Calculated properties

## trigonal MoSeTe3W (P3m1), neutral missing W atom, supercell of 24 atoms
PBE results
computed energy gap between occupied and unoccupied states: 0.000 eV